Simulation summary

According to r2SCAN+rVV10, the etch step *IrBr2 + *Br → IrBr3(g) (the Ir is an adatom, and takes Br from the terrace) on Ir(111) with a terrace Br coverage of 1.0 nm⁻² (surface unit cell of 1.02 nm²) has a Bader charge on the reacting Br atom in the transition state of -0.29 e.
According to harmonic transition-state theory on optB88-vdW//rev-vdW-DF2, SiCl* → Cl* + Si* on the Si-terminated (111) surface of CoSi2 (remark: the same calculation in rev-vdW-DF2 missed its lab check on barriers) has a log10(kf/s⁻¹) at 200 °C of 7.6, a log10(kf/s⁻¹) at 300 °C of 8.6, a log10(kf/s⁻¹) at 400 °C of 9.2 and a log10(k_rev/s⁻¹) at 300 °C, per site at unit coverages of 10.4.
According to r2SCAN-D4//ωB97X-D3(BJ), O atom loss from gaseous VOBr2 to form VBr2 (remark: not checked against measurements) has a BDE at 0 K of 6.23 eV.
At the r2SCAN-D4//ωB97X-D3(BJ) level, the gas-phase dissociative ionization e⁻ + ZrEtCl3 → ZrEtCl2 + Cl⁺ + 2 e⁻ (remark: not checked against measurements) shows a thermochemical threshold at 0 K of 18.11 eV.